DFT results

## BaYMn2O5 (P4/nmm)
r2SCAN+U results
crystal density: 5.86 g/cm3
energy above the convex hull of competing phases: -9 meV/atom
DOS at E$_{F}$: 0.07 per eV per atom

## Na$_{2}$BiSbSe$_{4}$ (P2$_{1}$/c)
r2SCAN meta-GGA results
crystal density: 5.38 g/cm3
E$_{coh}$: 2.93 eV/atom